Computed values

Formula; Symmetry; Case; Method; Remark; E_surf [J/m2]
YPd2Zn4; P4_2/mnm, no. 136; (100) slab, 11.0 Å thick film; r²SCAN+D3(BJ)-ATM; -; 1.77
LaScPd2; P4/mmm, no. 123; (110) slab, 11.9 Å thick film; DFT (LDA); doubtful: it includes the strain energy of another functional's geometry; 1.13
Rb2WF4Cl2; C2/m, no. 12; (010) slab, 6.2 Å thick film; PET-MAD-S 1.6 (machine-learned potential); -; 0.36
InGa3P3As; R3m, no. 160; (11-20) slab, 9.9 Å thick film; SevenNet-l3i5 (machine-learned potential); -; 0.49
BaPtIn3; P4/nmm, no. 129; (100) slab, 9.6 Å thick film; MACE-MPA-0 (machine-learned potential); -; 0.58
ZrHgS2; R-3m, no. 166; (11-20) slab, 3.6 Å thick film; hybrid DFT (HSE06); -; 0.35
Ti2W2CN; I-4m2; (100) surface, 8.4 Å film; optPBE-vdW; doubtful: it includes the strain energy of another functional's geometry; 2.19
BaMgPdAl; R3m, no. 160; (11-20) slab, 6.7 Å thick film; mBEEF; doubtful: it includes the strain energy of another functional's geometry; 0.73
Ba3Lu2O6; I4/mmm, no. 139; (101) slab, 8.4 Å thick film; hybrid DFT (HSE06); -; 0.66
CoWP2; P6_3/mmc, no. 194; (11-20) slab, 6.5 Å thick film; PET-OMat-S (machine-learned potential); -; 1.94
Ba2AgSi; R3m, no. 160; (11-20) slab, 4.6 Å thick film; DFT (r2SCAN); -; 0.54
V8Cr; I4/mmm, no. 139; (100) slab, 8.8 Å thick film; DFT (r2SCAN); -; 2.63
Nb3MoRu; Cmcm, no. 63; (001) slab, 9.0 Å thick film; r²SCAN+SOC; doubtful: it includes the strain energy of another functional's geometry; 2.68
Ti5AuIn4; P4/mmm, no. 123; (110) slab, 8.3 Å thick film; hybrid DFT (HSE06); doubtful: it includes the strain energy of another functional's geometry; 1.46
Li2TlMnBr6; P-1, no. 2; (100) slab, 20.8 Å thick film; DFT (r2SCAN); -; 0.14
Ba2ZnAl; R3m, no. 160; (11-20) slab, 8.9 Å thick film; PET-MAD-S 1.6 (machine-learned potential); -; 0.50
RhCo; C2/m; (001) surface, 8.6 Å film; MACE-MPA-0 (machine-learned potential); -; 2.27
MgY2Cu2; P4/mbm, no. 127; (100) slab, 11.4 Å thick film; PET-OMAD-S (machine-learned potential); -; 1.20
La3Pd2CuAl3; P-62m, no. 189; (10-10) slab, 6.3 Å thick film; BLYP; doubtful: it includes the strain energy of another functional's geometry; 0.85
ScCuOS; R-3m, no. 166; (11-20) slab, 9.0 Å thick film; MACE-MPA-0+D3(BJ) (machine-learned potential); -; 1.23
CsSrSbBr6; P312, no. 149; (11-20) slab, 15.2 Å thick film; DFT (r2SCAN); -; 0.12
Mg5Pt2; C2/c, no. 15; (001) slab, 7.5 Å thick film; hybrid DFT (HSE06); doubtful: it includes the strain energy of another functional's geometry; 1.25
Fr2PtH2; I4/mmm, no. 139; (100) slab, 6.6 Å thick film; DFT (r2SCAN); -; 0.56
Ru2AuAl3; P4/mmm; (110) surface, 6.5 Å film; hybrid DFT (HSE06); doubtful: it includes the strain energy of another functional's geometry; 1.97
rubidium permanganate; Pnma, no. 62; (001) slab, 7.6 Å thick film; PET-OMat-S (machine-learned potential); -; 0.08
α-boron; R-3m, no. 166; (10-11) slab, 8.0 Å thick film; CHGNet 0.3.0 (machine-learned potential); -; 1.10
TiVMo2N4; P3m1, no. 156; (11-20) slab, 7.0 Å thick film; DFT (PBEsol); -; 2.75
Pt8Ag; P-31m, no. 162; (0001) slab, 13.6 Å thick film; PET-OMAD-S (machine-learned potential); -; 1.56
CrIr5; P-62m; (10-10) surface, 8.1 Å film; DFT (r2SCAN); doubtful: it includes the strain energy of another functional's geometry; 3.16
NbSn2; I4/mmm, no. 139; (001) slab, 9.3 Å thick film; DFT (PBEsol); -; 1.16
ZrNbAlC; P-6m2, no. 187; (11-20) slab, 6.3 Å thick film; DFT (r2SCAN); -; 2.28
LuScO2; R-3m, no. 166; (11-20) slab, 3.5 Å thick film; r²SCAN+rVV10; -; 1.26